We ran DFT (PBE) on the (11-20) surface plane of YAlO3 (yttrium monoaluminate) (#167) (5.3 Å thin film) and found that its mean distance to the closest neighbouring atom is 1.930 Å, its extent of the slab's atomic coordinates along the surface normal is 4.490 Å and its minimum atomic pair distance r_min is 1.817 Å.